formula; system; functional; remark; highest-frequency H vibrational mode (harmonic) [cm⁻¹]; QB(H) [e]
an O vacancy holding one H in amorphous InGaZnO4; charge +1, with H bonded to Ga at 1.69 Å, In at 2.23 Å, and 2.52 Å from the nearest O; r2SCAN; "a learned potential made the glass; this method's wavenumbers just missed their lab check"; 1406; -0.49